Computed values

Within DFT (PBEsol), Y2ScAlO6 in P-6m2 is found to have an electron effective mass of 0.88 m_e. SrAuSi3 in I4mm was studied in DFT-LDA (remark: doubtful: it includes the strain energy of another functional's geometry), where its formation energy equals -0.49 eV/atom. The (001) surface plane of beta-molybdenum monoboride (slab thickness = 7.7 Å) was studied in DFT (PBEsol), where its surface energy equals 3.85 J/m2. Within DFT (PBE), ilmenite-type magnesium metastannate is found to have a formation energy of -2.06 eV/atom. The (010) surface plane of RbCuBr3 in Pbcn (slab thickness = 6.1 Å) was studied in r2SCAN meta-GGA (remark: not the ground state), where its electron affinity equals 4.73 eV. Within r2SCAN+D3(BJ), a sheet of In3Se2S in Cm (1 layer) is found to have a mean distance to the nearest neighbour of 2.594 Å, a height between the outermost atoms of 5.404 Å, a lattice constant a of 3.968 Å and a lattice constant b of 20.58 Å. Within DFT (PBEsol), the (100) surface plane of SrPdCdGa2 in P4/nmm (slab thickness = 4.4 Å) (remark: doubtful) is found to have a density of states within about 0.2 eV of the Fermi level of 0.714 states/eV per atom. A neutral S-on-Se antisite (site 1 of 3) in InGa3Se3S in P3m1 (32-atom cell, from the pure elements) was studied in rVV10 (remark: doubtful: it includes the strain energy of another functional's geometry), where its formation energy equals -0.38 eV. The (110) surface plane of KHg2 in Imma (slab thickness = 8.6 Å) was studied in r2SCAN meta-GGA, where its distance between the film's outermost nuclei equals 7.955 Å. Within DFT (PBEsol), CuAu-I ordered InGaAs2 is found to have a volume of 25.4 Å³/atom. As substituting for Ge in Si3C2Ge in P3m1 (1 in 4) was studied in DFT (PBEsol), where its lattice constant a equals 3.297 Å, its lattice constant c equals 8.854 Å, its mean distance from the doped site to its 3 nearest neighbours equals 2.070 Å and its change in volume per atom equals 0.728 %. Zr3Ru3VSi2 in P-62m was studied in DFT (PBE), where its density equals 7.735 g/cm³, its mean distance to the nearest neighbour equals 2.606 Å, its lattice constant a equals 6.621 Å, its lattice constant c equals 3.867 Å, its mean distance from Si to its 9 nearest neighbours equals 2.684 Å and its mean distance from V to its 9 nearest neighbours equals 2.645 Å. Within DFT-LDA, TiTaSi4 in Pmma is found to have a formation energy of -0.51 eV/atom. The (11-20) surface plane of Hg2ZnS2Se in P3m1 (slab thickness = 8.3 Å) was studied in MACE-MPA-0 (machine-learned potential), where its surface energy equals 0.11 J/m2. The (11-20) surface plane of PbCdSSe in R3m (slab thickness = 6.3 Å) was studied in DFT (PBE), where its surface energy equals 0.27 J/m2. Within DFT (PBEsol), the (100) surface plane of PbCdS2 in Pmn21 (slab thickness = 3.9 Å) is found to have an electron affinity of 3.87 eV. Within PET-OMat-S (machine-learned potential), InGa5P3Sb3 in Pm is found to have a shear modulus (Hill average) of 33.74 GPa, a Young's modulus (Hill average) of 83.77 GPa and a highest zone-centre vibration of the computed cell of 338.7 cm⁻¹. Within vdW-DF-cx, the (111) surface of L12 NbCo3 in Pm-3m (8.3 Å film) is found to have a calculated band gap of 0.00 eV. Within DFT (PBEsol), TaNbC2 in P3m1 is found to have a lattice constant a of 3.143 Å and a lattice constant c of 15.38 Å. Within DFT (PBEsol), the point defect Li(Ga) in AuGaAl in I-4m2 (+4.5% biaxial strain in the (001) plane, 1/8 doping) is found to have a density of states within about 0.4 eV of the Fermi level of 0.329 states/eV per atom. NiSb2 (nickel diantimonide) in Pnnm was studied in DFT-LDA (remark: doubtful: it includes the strain energy of another functional's geometry), where its formation energy equals -0.24 eV/atom. When it is measured, the formation enthalpy is -0.256 eV/atom (ε). Within DFT (PBEsol), the (11-20) surface plane of Al2AsSb in R3m (slab thickness = 14.6 Å) is found to have an ionization potential of 4.93 eV. Within BKS (force field), the (010) surface plane of SiO2 (silica) in Pna21 (slab thickness = 7.1 Å) (remark: doubtful) is found to have a surface energy of 2.80 J/m2. Experimentally, SiO2 (phase not stated) has a mean surface energy of 0.287 J/m². InS (indium monosulfide) in P63/mmc was studied in PBE+D3(BJ), where its lattice constant a equals 3.876 Å, its lattice constant c equals 16.16 Å, its density equals 4.640 g/cm³, its mean distance to the nearest neighbour equals 2.531 Å and its mean spacing of the layers equals 8.080 Å. In experiments on InS (Pnnm), the density is 5.18 g/cm³. Within PET-OMAD-S (machine-learned potential), Si2CSn in Cm is found to have a bulk modulus of 94 GPa. The (111) surface plane of Co (cobalt) in Fm-3m (slab thickness = 16.0 Å) was studied in DFT (PBE), where its magnetic moment equals 1.65 μB/atom. The (001) surface of diamond cubic Si in Fd-3m (16.3 Å film, hydrogen-capped) was studied in DFT (PBEsol), where its surface energy relative to the bulk and H2 molecules equals 0.497 J/m². Y2LuScTa4O16 in C2 was studied in DFT (PBE) (remark: doubtful: it includes the strain energy of another functional's geometry), where its energy of mixing from YScTa2O8 and YLuTa2O8 in the C2 structure equals 1.199 meV/atom. Within DFT (PBE), MgH2WO5 in P-1 is found to have a volume of 12.4 Å³/atom. Within r2SCAN meta-GGA, perovskite Ti3AlC is found to have a lattice constant a of 4.171 Å. In experiments on it, a = 4.16 Å (perovskite). SiSn in P63mc was studied in HSE06@PBE, where its calculated band gap equals 0.68 eV. Within PBE+U, the (010) surface plane of Ca3MnO4 in C2/m (slab thickness = 6.6 Å) (remark: doubtful: it includes the strain energy of another functional's geometry) is found to have a surface energy of 1.57 J/m2.